Ca2BaAs2 (space group Cmc21) by PBEsol => electron band mass 0.34 m₀